Simulation summary

Ag2AlGaO4 (silver aluminum gallium oxide) [P-3m1, trigonal] (superlattice period 3 + 3) was studied in GGA-PBEsol, where its orientationally averaged effective hole mass (harmonic average) equals 0.909 m_e, its shear modulus (VRH average) equals 56.00 GPa, its Young's modulus E in the Hill approximation equals 150.8 GPa and its VRH Poisson's ratio equals 0.346.